compound & symmetry & system & theory & remark & result \\
\hline
amorphous SiO2 surface with an OH density of 4.1 nm⁻² & - & reaction [C2H5O]* + MoOCl4 → Cl* + [C2H5O]MoOCl3 at a full inhibitor layer of ethanol (bound by EtOH + OH* → C2H5O* + H2O; 3.4 per nm²), less one molecule per cell,, 1.45 nm² cell & HSE06-D3(BJ)//r2SCAN+rVV10 & not checked against measurements; one patch of a glass that a learned potential made; the slab has a lower form & transition-state level, with the zero of energy at the separated reactants 0.38 eV; energy barrier with respect to the adsorbed state 1.43 eV; ΔEr for forming the adsorbed products from the non-interacting reactants -0.54 eV; energy of the separated products relative to the separated reactants 0.09 eV \\
HCN/Rh(111) adsorption system & - & - & RPBE//rev-vdW-DF2 & the same calculation in rev-vdW-DF2 missed its lab check on binding energies & harmonic Gibbs free energy of adsorption at 10 Pa and 200 °C 0.43 eV; harmonic Gibbs free energy of adsorption at 10 Pa and 300 °C 0.69 eV; harmonic Gibbs free energy of adsorption at 10 Pa and 400 °C 0.94 eV \\
splitting of SiCl3CH3* into CH3* and SiCl3* on the CoSi2(111) surface with silicon as the outermost layer & - & - & rev-vdW-DF2 & a structure isn't fully relaxed & stretched C-Si bond length in the TS geometry (bond breaking) 2.74 angstrom; magnitude of the imaginary frequency at the transition state in the rigid-slab approximation 108 cm⁻¹; Bader charge on the adsorbate in the transition state (net) -0.46 e; ΔZPE‡ (forward) -0.06 eV \\
bare (0001) β-Si3N4 & - & C atom (in C4H11NSi; bonded to 3 H and Si) of reacted SiMe3(NMe2) (split into C4H11NSi (on N and Si), H (on N) and CH3 (on Si)), coverage 0.67 per nm² & PBEsol ΔSCF on r2SCAN+rVV10 geometries & not checked against measurements; the surface is metastable, as it has a lower form; other products may be lower & C 1s BE shift referenced to C attached to 3 H and one Si in TMSDMA vapor 0.62 eV \\
amorphous In-Ga-Zn oxide (In:Ga:Zn = 5:1:3) & - & O atom (bonded to 2 In and 2 Zn; 3.82 Å from the defect) at an O vacancy (charge +2; the missing O was bonded to 1 Ga and 2 Zn; nearest metals Zn at 2.4 Å, Zn at 2.5 Å, Ga at 2.7 Å, In at 2.9 Å and Ga at 3.4 Å) & r²SCAN & not checked against measurements; a learned potential made the glass; without the cell's charged background, about 0.2 eV higher per unit of positive charge; with the core hole its sign may differ & initial-state O 1s core-level binding energy shift relative to the O average in the defect-free film 0.38 eV; initial-state chemical shift of the O 1s XPS binding energy from the same atom's defect-free value 0.11 eV \\
wurtzite CdS & P63mc & interstitial F & DD-RSH-CAM & - & dNN(F–S) at q = +1 1.61 angstrom; dNN(F–Cd) at q = -1 2.31 angstrom \\
the aqueous cleavage of the B-O bond of [B(OH)3-OSiH3]⁻ (a cluster model of borosilicate glass) by acid hydrolysis with H3O⁺ & - & 3 further explicit waters, etchant at 1 mol/L, dissociative path & ωB97M-V/SMD//B3LYP-D4 & this method missed its lab check; the change with temperature is unreliable & ΔG‡ at 80 °C (maximum rise in G from the reactants or any prior minimum) 32.9 kJ/mol; log10 of the reaction rate per bond in 1/s from the Eyring equation at 80 °C with 1 M etchant 8.0; ΔG‡ at 160 °C (maximum rise in G from the reactants or any prior minimum) 33.3 kJ/mol; log10 of the reaction rate per bond in 1/s from the Eyring equation at 160 °C with 1 M etchant 8.9 \\
clean silicon (001) surface with a 2×1 reconstruction & - & reaction Si3H8(g) → SiH(SiH3)2* + H* (dissociative adsorption) at neighbouring atoms of two dimers in one row (bare Ge and bare Ge), 2.36 nm² cell & r2SCAN+rVV10 & not checked against measurements & ΔE_ads before reaction (negative if bound) -0.71 eV \\
non-crystalline InGaZnO4 & - & O atom (bonded to 2 Ga and 1 Zn; 3.54 Å from the defect) at an O vacancy (charge 0; the missing O was bonded to 1 In, 1 Ga and 2 Zn; nearest metals In at 1.7 Å, Zn at 1.9 Å, Zn at 2.1 Å, Ga at 2.6 Å and In at 3.3 Å) & HSE06 on r2SCAN geometries & such values missed their lab check; a learned potential made the glass & C_Q(¹⁷O) 3.44 MHz \\
amorphous InGaZnO_x (In/Ga/Zn molar ratio 1/3/2) & - & O vacancy holding one H (charge -1; with two electrons trapped on metals) & r²SCAN & not checked against measurements; a learned potential made the glass; without the cell's charged background, about 0.2 eV higher per unit of positive charge; with the core hole its sign may differ; some sites may ionize in a larger cell; some sites aren't minima in HSE06; some sites include a lasting rearrangement of the glass; most sites are probably less stable than at charge +1 & initial-state O 1s ⟨EB(with defect) − EB(without defect)⟩ over the same O atoms within 4 Å of the defect (average of 17 sites) -0.11 eV; initial-state O 1s binding energy shift (averaged over O atoms within 4 Å of the defect, relative to the same atoms in the defect-free structure, minimum of 17 sites) -0.38 eV; ΔBE(O 1s) (initial state, with defect minus without for the same atoms, mean over O at r ≤ 4 Å from the defect, max over 17 sites) 0.09 eV \\
MgO & Fm-3m & Li on Mg's site, in its lowest form at each charge & HSEsol & the supercell may bias an open shell's anisotropy; not checked against measurements & lowest (most negative or least positive) strain derivative of the formation energy among defect orientations, (001) biaxial tension, q = 0 -4 meV/%; largest (most positive or least negative) strain derivative of the formation energy among defect orientations, (001) biaxial tension, q = 0 7 meV/%; minimum ∂E_form/∂ε over orientations, uniaxial tension along [110] with lateral relaxation, charge state 0 -2 meV/%; strain derivative of the defect formation energy for uniaxial stress along [110] (tensile strain positive), charge state 0, maximum over defect orientations 3 meV/% \\
organosilicate glass (SiCOH) with two methyl groups to three Si (modelled as Si27C18O45H54) & - & one H2 molecule, at one cell's lowest site, centred 3.07 Å from the nearest atom of the undisturbed glass, closest contact H to O 2.88 Å & rev-vdW-DF2 on r2SCAN+rVV10 geometries & not checked against measurements; the glass is a bond-switching model & dissolution energy (referenced to the free gas, negative if favorable) -0.14 eV \\
amorphous Ta2O5 surface with an OH density of 4.7 nm⁻² & - & HfCl4 adsorbed on a full inhibitor layer of ethanol (bound by EtOH + OH* → C2H5O* + H2O; 4.7 per nm²), 1.27 nm² cell & r2SCAN+rVV10 & not checked against measurements; one patch of a glass that a learned potential made; the slab has a lower form & adsorption energy for molecular (undissociated) adsorption, negative if favourable -0.44 eV \\
subsurface interstitial O under the Al-terminated γ-TiAl(110) surface & - & indices of the four-atom cell, the most weakly bound atom of an adsorbed layer of 4.4 O atoms/nm² (3 per cell), with the others left on the surface, most stable site up to 2.15 Å deep & RPBE on rescaled rev-vdW-DF2 geometries & the same calculation in rev-vdW-DF2 missed its lab check on pure metals & E − E(O on surface) 0.77 eV \\
dissociative electron attachment to gas-phase ZrCl2 yielding ZrCl⁻ + Cl & - & - & ωB97M-V//ωB97X-D3(BJ) & not checked against measurements & thermochemical threshold Eth(0 K) 4.23 eV \\
zinc blende ZnTe & - & interstitial hydrogen diffusion, path: the lowest for long-range travel, charge -1 & r²SCAN & not checked against measurements & migration barrier 0.98 eV \\
single gas-phase pair of neutral Zn and Cs atoms & - & lowest electronic state found, head-on collision, by centre-of-mass energy & scalar-relativistic Hartree-Fock & not checked against measurements & minimum approach distance at an energy of 1 eV 2.959 angstrom; minimum approach distance at an energy of 3 eV 2.405 angstrom; minimum approach distance at an energy of 10 eV 1.861 angstrom; minimum approach distance at an energy of 30 eV 1.479 angstrom; minimum approach distance at an energy of 100 eV 1.143 angstrom; minimum approach distance at an energy of 300 eV 0.893 angstrom \\
gaseous trimethoxyborane (B(OMe)3) & - & O atom (bonded to B and C; one of 3 alike), isolated molecule & PBEsol ΔSCF on r2SCAN+rVV10 geometries & - & O 1s core ionization energy (vacuum-level reference, calibrated using one measured peak) 538.45 eV; O 1s CLS relative to O coordinated to 2 H in an isolated H2O molecule -1.45 eV \\
single Cu adatom on one layer of pseudomorphic Ni on Ru(0001) & - & - & transition-state theory on r2SCAN+rVV10 with PBEsol's prefactor & not checked against measurements; the added element's arrangement is assumed; the prefactor is assumed, and may be tenfold off & atomic exchange rate per path, adatom with surface atom, at 25 °C 860 s⁻¹; atomic exchange rate per path, adatom with surface atom, at 100 °C 66000 s⁻¹; atomic exchange rate per path, adatom with surface atom, at 250 °C 9.3e+06 s⁻¹; atomic exchange rate per path, adatom with surface atom, at 400 °C 1.5e+08 s⁻¹ \\
AlN(10-10), with one NH2 on each top Al and one H on each top N, after replacing 1.1 NH2 per nm² by F & - & 0.93 nm² cell & r2SCAN+rVV10 & - & valence band maximum of the slab's upper half relative to vacuum -5.55 eV; LUMO level of the upper half of the slab relative to vacuum -1.11 eV \\
antipolar orthorhombic (Pbca) Hf0.5Zr0.5O2 & - & clamped to the polar phase's (111) plane at -2% biaxial strain, in its own lowest orientation, one quasi-random Hf16Zr16O64 cell & r2SCAN+rVV10 & - & average volume per cation 32.57 Å3; average in-plane normal stress, (σ1 + σ2)/2, tension positive -8.1 GPa \\
gaseous RuO3F & - & name: fluorotrioxoruthenium & CCSD(T)//ωB97X-D3(BJ) & not checked against measurements; spin-contaminated & anion vertical electron detachment energy (VEDE) 3.64 eV \\
ZrO2/SiO2/Si(001) & - & O atom (bonded to 3 Zr at 2.04 to 2.18 Å; 1.3 Å into the amorphous ZrO2 from the SiO2/ZrO2 interface nearest the channel's lower face) in a stack & PBEsol ΔSCF on HSE06 geometries & atoms' shifts narrowly missed their lab check; one small model of the interface; a final state kept from drawing electrons into an empty level; includes this model's interface dipole & ΔEB(O 1s) relative to the average inside the amorphous SiO2 on the upper channel face -1.49 eV; initial-state contribution to the O 1s core-level shift relative to the mean line position inside the amorphous SiO2 on the upper face of the channel -0.15 eV; final-state contribution to the O 1s core-level shift relative to the mean line inside the amorphous SiO2 on the upper face of the channel -1.34 eV \\
pristine TiN (100) facet & - & C atom (bonded to F and 2 C; one of 2 alike) of intact adsorbed hexafluorobutadiene, coverage 0.86 per nm² & r2SCAN ΔSCF on r2SCAN+rVV10 geometries & not checked against measurements; partly dissociated, with a bond stretched by over 18%; at best metastable, as a reacted form is lower & core-level C 1s binding-energy shift (relative to C bonded to 2 C and F in gaseous C4F6, after adding the adsorbate-free surface's work function) -4.94 eV; initial-state part of the C 1s shift (relative to C bonded to 2 C and F in gaseous C4F6, after adding the adsorbate-free surface's work function) -1.84 eV; final-state (screening) part of the C 1s shift (relative to C bonded to 2 C and F in gaseous C4F6, after adding the adsorbate-free surface's work function) -3.10 eV \\
clean Pt(111) surface & - & C atom (in C8H10O2Ru; bonded to 3 C and Ru; one of 2 alike) of the adsorbed product of the step Ru(dmbd)(CO)3 → Ru(dmbd)(CO)2* + CO* (dmbd = 2,3-dimethylbutadiene), coverage 0.94 per nm² & PBEsol ΔSCF on r2SCAN+rVV10 geometries & its lab check passed, but had no case like this; the program warned about the relaxation's electronic state; the product may have lower forms; a charge-transfer final state, so the main line may lie higher & C 1s core-electron binding energy (CEBE) from EF on a scale anchored to one measured line 284.66 eV \\
aqueous cleavage of the Ge-S bond of Ge(OH)3-SGeH3 (a cluster model of sulfur-passivated germanium) by F⁻ & - & 3 further explicit waters, etchant at 1 mol/L, associative path & B3LYP-D4/C-PCM & this method missed its lab check & free energy difference at 25 °C between the two points that fix the ωB97M-V barrier (upper minus lower) 66.7 kJ/mol \\
gaseous Ru(chd) & - & name: (1,3-cyclohexadiene)ruthenium & ωB97M-V//ωB97X-D3(BJ) & - & ΔE_relax (cation, neutral geometry → cation geometry) -0.19 eV; anion relaxation energy (E_relaxed − E_neutral geometry) -0.01 eV \\
gas-phase dissociative ionization e⁻ + SiF(OEt) → SiF + OEt⁺ (rearranged) + 2 e⁻ & - & - & r2SCAN-D4//ωB97X-D3(BJ) & not checked against measurements & thermochemical threshold Eth(0 K) 11.16 eV \\
wurtzite-structure Al0.75Sc0.25N containing 8.33 at.% calcium and 8.33 at.% zirconium relative to total cations & - & stress-free, one quasi-random Al28Sc12Zr4Ca4N48 cell & r2SCAN+rVV10 & - & mass density 3.561 g/cc; effective polar phonon frequency normal to the c axis 577 cm⁻¹; effective polar phonon frequency along the c axis 449 cm⁻¹ \\
an isolated pair of neutral Ca and Os atoms & - & lowest electronic state found, head-on collision, by centre-of-mass energy & scalar-relativistic MP2 & not checked against measurements; lacks spin-orbit coupling, which matters here & minimum approach distance at an energy of 100 eV 1.064 angstrom \\
4H-SiC & - & arsenic–vacancy defect pair (As_Si–Va_C), 4H polytype, charge 0, spin 1/2, on the hexagonal site of Si and the quasi-cubic site of C, about Cs symmetry, nucleus: As with 3 C at 1.97 to 2.01 Å, part of the defect, 3.07 Å from the atom with the most spin & DD-PBE0 on HSE06 geometries & - & ⁷⁵As nuclear quadrupole coupling constant -167 MHz; integrated spin magnetization in the atom's Voronoi volume 0.037 electrons \\
2H-WS2 & #194 & tantalum substituting for tungsten, in the growth that favours it most, with chemical potentials relative to the elements of -3.17 eV for Ta and -2.29 eV for W & r2SCAN+rVV10 with HSE06 band edges & not checked against measurements & energy of formation for net charge -1 with the electron chemical potential at the VBM 0.22 eV; midgap formation energy -0.57 eV \\